DFT results

Sn2InSbSe5 in Cmc21, sheet, 2 layers
functional: r2SCAN+rVV10
cleavage energy Ecl: 0.7 J m⁻²

plutonium(III) iodide (PuI3) in Cmcm, no. 63, freestanding sheet, 2L
functional: rVV10+U
remark: doubtful
electronic density of states near the Fermi level (within about 0.2 eV): 0.556 states/eV per atom
spin polarisation in the vicinity of the Fermi level: 84.88 %

Ba2Si in Pnma, (001) surface, 10.0 Å film
functional: r²SCAN
mean NN distance: 3.293 Å
extent of the slab's atomic coordinates along the surface normal: 8.456 Å
smallest interatomic separation: 3.237 Å

CaMgAgGa in F-43m, no. 216, substitutional Li on the Ag site (LiAg), 1 of 8 replaced
functional: optPBE-vdW
electronic density of states near the Fermi level (within about 0.4 eV): 0.458 states/eV per atom